Computed values

1. 3C-SiC:ClV⁺ with strain (%) = (+2, 0, −2): r²SCAN with broken-symmetry determinants singlet-minus-triplet energy difference 0.14 eV
2. neutral OV center in 3C-SiC with three side C atoms under (−0.5, −0.5, +0.5)% strain: r²SCAN with broken-symmetry determinants singlet-minus-triplet energy difference 0.18 eV
3. NV⁻ in diamond at (−0.5, −0.5, 0)% strain: r²SCAN with broken-symmetry determinants singlet-minus-triplet energy difference 0.29 eV